Simulation summary

At the DFT-r2SCAN level, GdNi2B2C (I4/mmm) shows an avg. Bader vol. (Gd) of 14.9 Å3, an avg. Bader vol. (Ni) of 11.8 Å3, an avg. Bader vol. (B) of 6.5 Å3 and an avg. Bader vol. (C) of 13.6 Å3.